When the (001) surface of Sn1 Sr2 (space group #62) (5.0 Å thick layer) is calculated with HSE06, the theoretical Eg (direct) is 0.244 eV.
We ran r²SCAN+SOC on Cd1 Hg1 Se3 Zn1 (space group #8) and found that its theoretical Eg (direct) is 0.472 eV.